[HSE06] TlLuPo₂ (R3̄m), (112̄0) face, t_film = 4.4 Å: computed band gap = 2.32 eV
[PET-MAD-S 1.6 (machine-learned potential)] GaIn₂P₂As (Cm), substitutional Sb impurity at the P site (SbP) (site 2 of 4), site fraction 1/12: substitution energy = 0.79 eV